Computed values

| formula | case | theory | remark | energy difference ΔE (two hydroxyls minus intact molecule) [eV] |
|---|---|---|---|---|
| one extra H2O molecule (intact or dissociated into two OH groups) in low-density a-InGaZnO4 (4.75 g/cm³) | at a site beside a void where it rests at charge 0 as two hydroxyls, with O bonded to Zn at 2.08 Å, Zn at 2.13 Å, Zn at 2.16 Å, and O bonded to Zn at 1.99 Å, In at 2.12 Å | DD-PBE0 | a learned potential made the glass; not checked against measurements, and a related check on crystals missed; one site in one model | -1.12 |